| crystal | system | functional | remark | ΔE$_{ads}$ before reaction (negative if bound) [eV] | E(separated products, best site found) − E(separated reactants) [eV] | energy change from separated reactants to products still adsorbed on the surface [eV] |
|---|---|---|---|---|---|---|
| alpha-cristobalite SiO$_2$ (101) surface, single silanol coverage 4.9 /nm² | reaction O-Co(acac)2* + H2O → O-Co(OH)(acac)* + Hacac (co-reactant's ligand exchange; following O-H* + Co(acac)3 → O-Co(acac)2* + Hacac; the grafted Co is bonded to one O and one OH of the surface), 1.63 nm² cell | rev-vdW-DF2//r2SCAN+rVV10 | not checked against measurements; a structure isn't fully relaxed | -0.82 | 1.38 | 0.12 |